First-principles data

When the (113) surface of TiN (space group Fm-3m) (unreconstructed, vicinal to Ti-ended (111), second lowest-energy edge termination in PBEsol at midway chemical potentials, whose least coordinated atom is Ti with 3 neighbours, with 0.33 more N atoms per period than the crystal and its terraces would have) is calculated with PBEsol (remark: not checked against measurements), the specific surface energy (chemical potentials midway between the pure elements' limits) is 2.9 J m-2.
When a freestanding rutile-type SnO2 (P42/mnm) nanosheet with (110) faces and a thickness of 4 cation layers (2×1 cell, with 2 × (O added as a peroxide) on each face per 43 Å² cell) is calculated with r2SCAN on r2SCAN+rVV10 geometries (remark: not checked against measurements), the specific surface energy (mean of both faces, relative to the crystal and free O2 at 0 K) is 1.9 J m-2, the relative energy (bulk P42/mnm rutile plus free O2 at 0 K taken as zero) is 651.0 meV per cation, the reaction energy per O added to the bare film as a peroxide from O2 (negative if favourable) is 0.855 eV and the magnitude of the vacuum potential step across the slab is 0.00 eV.
Experiment gives Ni (fcc, Fm-3m) a mean surface energy of 2.27 J/m² (best value, extrapolated to 0 K). We ran LDA on rescaled PBEsol geometries on a cubic nickel(301) slab (space group Fm-3m, #225) (unreconstructed, vicinal to (100)) (remark: not checked against measurements) and found that its specific surface energy is 3.1 J m-2.
We ran HSE06 on r2SCAN+rVV10 geometries on a free-standing La2O3 (0001) thin film of 4 cation layers (hexagonal, P-3m1) (indexed on a 3.9 × 3.9 × 6.1 Å cell, 2×2 cell, with 3 × (O replaced by NH) on each face per 53 Å² cell) (remark: not checked against measurements) and found that its specific surface energy (mean of both faces, relative to the crystal and free NH3 and H2O at 0 K) is 2.2 J m-2, its energy relative to the bulk hexagonal (P-3m1) phase and free NH3 and H2O at 0 K is 920.5 meV per cation and its formation energy per NH replacing one O of the pristine slab, using NH3 and producing H2O (negative if favorable) is 1.649 eV.
When a free-standing (112) film of 8 cation layers cut from tetragonal (P42/nmc) HfO2 (indexed on a 3.6 × 3.6 × 5.2 Å cell, with 1 × (3 O replaced by 2 N) on each face per 36 Å² cell) is calculated with HSE06 on r2SCAN+rVV10 geometries (remark: not checked against measurements; it may have no barrier to the lower form; only metastable), the specific surface energy (mean of both faces, relative to the crystal and free NH3 and H2O at 0 K) is 3.3 J m-2 and the magnitude of the vacuum potential step across the slab is 0.01 eV.